Computed values

Q: What does HSE06-D3(BJ) on r2SCAN+rVV10 geometries give for a bilayer of HfSSe (S-Hf-Se from the bottom) on ZrS2 in AbC CaB stacking (registry given bottom first, anions in caps, strained to a shared lattice constant a) (remark: not checked against measurements; sensitive to the layer spacing, which this method didn't relax)?
A: The energy relative to AbC AbC stacking is 115.35 meV per unit cell.

Task: estimate the optB86b-vdW result for an AbC BcA-stacked parallel CaI2 bilayer (site letters run upward through the stack, cations lowercase and anions uppercase) (remark: not checked against measurements; sensitive to the choice of valence shells).
Answer: energy relative to AbC AbC stacking 5.13 meV per unit cell and interlayer spacing between the facing atomic planes 3.449 Å

Q: What does HSE06-D3(BJ) on r2SCAN+rVV10 geometries give for a bilayer of SnSSe (S-Sn-Se from the bottom) in AbC CaB stacking (sites lettered from the bottom, anions in capitals) (remark: not checked against measurements; sensitive to the layer spacing, which this method didn't relax)?
A: The energy relative to AbC AbC stacking is 126.51 meV per unit cell.

Task: estimate the r2SCAN+rVV10 result for the PtSSe/SnS2 heterobilayer (PtSSe on top, Se-Pt-S from the bottom) with the top layer slid 5/12 of the long cell diagonal from AbC CaB stacking (in-plane positions lettered from the bottom up, anions as capitals, layers strained to match, AbC AbC corresponds to 1/3) (remark: not checked against measurements).
Answer: energy relative to AbC AbC stacking 8.59 meV per unit cell, interlayer spacing between the facing atomic planes 3.168 Å and electrostatic potential step (vacuum above minus below) -795.6 mV

Task: estimate the DFT-LDA result for a bilayer of PtSSe (Se-Pt-S from the bottom) on PtSSe (S-Pt-Se from the bottom) in AbC BcA stacking (site letters run upward through the stack, cations lowercase and anions uppercase) (remark: not checked against measurements).
Answer: energy relative to AbC AbC stacking 38.29 meV per unit cell, interlayer spacing between the facing atomic planes 3.007 Å, interlayer shear mode of rigid layers 13.4 cm-1 and interlayer breathing mode of rigid layers 28.5 cm-1

Task: estimate the optB86b-vdW result for a bilayer of ZrSSe (S-Zr-Se from the bottom) on ZrS2 in AbC CaB stacking (sites lettered from the bottom, anions in capitals, strained to a common lattice) (remark: not checked against measurements; sensitive to the choice of valence shells).
Answer: energy relative to AbC AbC stacking 75.83 meV per unit cell and interlayer spacing between the facing atomic planes 3.449 Å

Task: estimate the HSE06-D3(BJ) on r2SCAN+rVV10 geometries result for a bilayer of BiTeI (I-Bi-Te from the bottom) on BiTeI (Te-Bi-I from the bottom) midway between AbC AbC and AbC BcA stacking (sites lettered from the bottom, anions in capitals) (remark: not checked against measurements; sensitive to the layer spacing, which this method didn't relax).
Answer: energy relative to AbC AbC stacking 28.78 meV per unit cell

Q: What does r2SCAN+rVV10 give for a parallel bilayer of GeI2 with its upper layer shifted 1/6 of the cell's long diagonal from AbC CaB stacking (bottom-up stacking notation with anions in capitals, the AbC AbC registry lies at 1/3) (remark: not checked against measurements)?
A: The energy relative to AbC AbC stacking is 46.31 meV per unit cell and the interlayer spacing between the facing atomic planes is 3.841 Å.

Q: What does r2SCAN+rVV10 give for the PtSSe/HfS2 heterobilayer (PtSSe on top, Se-Pt-S from the bottom) with the top layer slid 5/12 of the long cell diagonal from AbC CaB stacking (in-plane positions lettered from the bottom up, anions as capitals, layers strained to match, AbC AbC corresponds to 1/3) (remark: not checked against measurements)?
A: The energy relative to AbC AbC stacking is 10.61 meV per unit cell, the interlayer spacing between the facing atomic planes is 3.147 Å and the electrostatic potential step (vacuum above minus below) is -722.5 mV.

Q: What does optB86b-vdW give for a bilayer of HfSSe (S-Hf-Se from the bottom) on HfS2 midway between AbC AbC and AbC BcA stacking (sites lettered from the bottom, anions in capitals, strained to a common lattice) (remark: not checked against measurements; sensitive to the choice of valence shells)?
A: The energy relative to AbC AbC stacking is 25.38 meV per unit cell and the interlayer spacing between the facing atomic planes is 3.110 Å.

Task: estimate the DFT-LDA result for a parallel bilayer of CdI2-type PbCl2 in AbC BcA stacking (sites lettered from the bottom, anions in capitals) (remark: not checked against measurements).
Answer: energy relative to AbC AbC stacking -24.88 meV per unit cell, interlayer spacing between the facing atomic planes 2.458 Å, interlayer shear mode of rigid layers 22.7 cm-1 and interlayer breathing mode of rigid layers 28.7 cm-1

Task: estimate the HSE06-D3(BJ) on r2SCAN+rVV10 geometries result for a parallel bilayer of CdI2 in AbC CaB stacking (site letters run upward through the stack, cations lowercase and anions uppercase) (remark: not checked against measurements; sensitive to the layer spacing, which this method didn't relax).
Answer: energy relative to AbC AbC stacking 109.58 meV per unit cell